Computed values

[DFT-LDA] ScTeCl, two-dimensional structure, -1% uniaxial strain along a shortest lattice vector: me* = 0.90 m₀
[rev-vdW-DF2] Zn3SeTe2 (space group I-4m2, No. 119): me* = 0.08 m₀
[r2SCAN+rVV10] Ga2B2N3As (space group Pmm2, No. 25), at 1 GPa: me* = 0.32 m₀
[DFT (PBEsol)] Sn3SiO8 (space group R-3, No. 148), +1% biaxial strain in the (0001) plane: me* = 0.16 m₀
[revPBE] SnZn5S6 (space group P3m1): me* = 0.95 m₀
[DFT (PBE)] lead hafnium titanium oxide (Pb2HfTiO6) (space group R3m, No. 160): me* = 1.21 m₀
[r2SCAN meta-GGA] strontium hafnium titanium oxide (Sr2HfTiO6) (space group Amm2, No. 38), +1.5% biaxial strain in the (001) plane, other dimensions held: me* = 2.85 m₀
[r2SCAN meta-GGA] CsScMo2O8 (space group P-3m1): me* = 1.16 m₀
[DFT (PBE)] Al2AsSb (space group P3m1, No. 156) (remark: doubtful: the gap is so narrow that the bands may be inverted): me* = 0.09 m₀
[DFT (PBE)] Sc2InGaO6 (space group R3): me* = 0.39 m₀
[DFT (PBEsol)] Al2PAs (space group Cm), at 1.5 GPa (remark: doubtful): me* = 0.31 m₀
[DFT (PBE)] indium gallium aluminum oxide (In2GaAlO6) (space group Cm, No. 8), +1.6% uniaxial strain along [010]: me* = 0.22 m₀